crystal	symmetry	theory	remark	ΔH_f [eV per atom]	experiment
hexagonal ZrSrSe₃	P6₃/mmc, #194	PET-OMAD-S (machine-learned potential)	-	-1.48	-
tetragonal ordered In₀.₈Al₀.₂N	I4/mmm, #139	SevenNet-0 (machine-learned potential)	-	0.06	-
rhombohedral ZnMgAsBr	R3m, #160	DFT (PBEsol)	-	-0.46	-
rhombohedral NbTaAg₂O₆	R3̄, #148	DFT-LDA	doubtful: it includes the strain energy of another functional's geometry	-2.16	-
hexagonal BiGaNi₃Y	P6̄m2, #187	DFT (PBEsol)	-	-0.29	-
orthorhombic Al₁₂NbTaTi₂	Pmmm, #47	r2SCAN meta-GGA	-	-0.43	-
tetragonal ordered Sc₀.₅In₀.₅N	P4/mmm, #123	DFT (PBEsol)	-	-0.94	-
trigonal CSi₃O₈	P3m1, #156	DFT (PBEsol)	-	-2.24	-
CrNbN2	P4/mmm	DFT (PBEsol)	-	-0.88	-
cotunnite-type ZrO₂	-	DFT (PBEsol)	-	-3.48	ZrO2 (baddeleyite, P21/c): formation enthalpy = -3.7915 eV/atom (298.15 K)
monoclinic ordered Ge₀.₇₅Sn₀.₂₅O₂	C2/m, #12	DFT (PBEsol)	doubtful: it includes the strain energy of another functional's geometry	-1.73	-
tetragonal Bi₄AgNd₂Li	P4̄m2, #115	PET-OMat-S (machine-learned potential)	-	-0.59	-